First-principles data

| Compound | Symmetry | System | Functional | Remark | Result |
|---|---|---|---|---|---|
| orthorhombic Mg3O4Zn | Pmmm, no. 47 | under 8 GPa pressure | HSE06 | - | calculated lowest direct bandgap 5.721 eV |
| orthorhombic Au2Pd3V | Cmmm, no. 65 | - | SevenNet-l3i5 (machine-learned potential) | not the ground state | frequency of the lowest Γ-point optical mode (negative values denote imaginary frequencies) 63.64 1/cm |